Simulation summary

amorphous SiO2 surface with a coverage of 4.1 OH/nm², etch step (*O)SiCl3 + HF(g) → *OH + SiCl3F(g) (HF breaking the last Si-O back bond; once the site has reacted with 2 HCl), at the Si that starts bonded to O at 1.61, Cl at 2.01, Cl at 2.03 and Cl at 2.04 Å, whose 1.61 Å bond breaks, 1.45 nm² cell; transition-state theory on rev-vdW-DF2//r2SCAN+rVV10 (remark: r2SCAN+rVV10 missed its lab check on barriers; one patch of a glass that a learned potential made; one site of one small amorphous model; the surface is metastable, as it has a lower form); log10 of the elementary-step rate per free surface site in s⁻¹ from the gas at p = 1 Torr and T = 25 °C: -9.5; log10 of the elementary-step rate per free surface site in s⁻¹ from the gas at p = 1 Torr and T = 250 °C: -4.5; log10 of the elementary-step rate per free surface site in s⁻¹ from the gas at p = 1 Torr and T = 600 °C: -1.7; log₁₀ of the surface reaction rate constant k (s⁻¹) from the adsorbed state at 25 °C: -8.7; log₁₀ of the surface reaction rate constant k (s⁻¹) from the adsorbed state at 250 °C: 0.3; log₁₀ of the surface reaction rate constant k (s⁻¹) from the adsorbed state at 600 °C: 5.1
clean Si(111)-2×2 with adatoms, reaction NH3(g) → NH2* + H* (dissociative adsorption; NH2 goes to the Si adatom and H to the Si rest atom) at an adatom and the nearest rest atom (bare Si and bare Si), 1.54 nm² cell; transition-state theory on r2SCAN+rVV10 (remark: this method missed its lab check on barriers; a spin crossing wasn't calculated); common logarithm of the reaction rate in s⁻¹ per open site under 1 Torr of reactant gas at 400 °C: 4.6; common logarithm of the reaction rate in s⁻¹ per open site under 1 Torr of reactant gas at 600 °C: 4.0; common logarithm of the reaction rate in s⁻¹ per open site under 1 Torr of reactant gas at 800 °C: 3.7; common logarithm of the reaction rate in s⁻¹ per open site under 1 Torr of reactant gas at 1000 °C: 3.5
NH2/NH-terminated β-Si3N4(0001) (6.0 and 6.0 nm⁻², respectively), reaction N-H* + SiH3(NMe2) → N-SiH3* + HNMe2 (first ligand exchange), 1.50 nm² cell; transition-state theory on r2SCAN+rVV10 (remark: this method missed its lab check on barriers); common logarithm of the reaction rate in s⁻¹ per open site under 1 Torr of reactant gas at 100 °C: -9.4; common logarithm of the reaction rate in s⁻¹ per open site under 1 Torr of reactant gas at 200 °C: -7.4; common logarithm of the reaction rate in s⁻¹ per open site under 1 Torr of reactant gas at 300 °C: -6.0; common logarithm of the reaction rate in s⁻¹ per open site under 1 Torr of reactant gas at 400 °C: -5.1; log10 k for the surface reaction of the adsorbed reactant (k in s⁻¹, 100 °C): -2.3; log10 k for the surface reaction of the adsorbed reactant (k in s⁻¹, 200 °C): 0.7
strained Si0.5Ge0.5(001)-(2×1):H, lattice-matched in plane to Si (−2.0%), with the reaction site excluded from the H coverage, reaction Si2H6(g) → SiH3* + SiH3* (dissociative adsorption) at the two atoms of one dimer (bare Ge and bare Ge), 2.36 nm² cell; transition-state theory on HSE06-D3(BJ)//r2SCAN+rVV10 (remark: r2SCAN+rVV10 missed its lab check on barriers; one random arrangement of the alloy); common logarithm of the barrier-crossing frequency per free site, in s⁻¹, from the gas at 1 Torr and 400 °C: 2.7; common logarithm of the barrier-crossing frequency per free site, in s⁻¹, from the gas at 1 Torr and 600 °C: 2.5; common logarithm of the barrier-crossing frequency per free site, in s⁻¹, from the gas at 1 Torr and 800 °C: 2.4; common logarithm of the barrier-crossing frequency per free site, in s⁻¹, from the gas at 1 Torr and 1000 °C: 2.3; log10 k (s⁻¹) for barrier crossing from the adsorbed state, 400 °C: 8.7; log10 k (s⁻¹) for barrier crossing from the adsorbed state, 600 °C: 9.4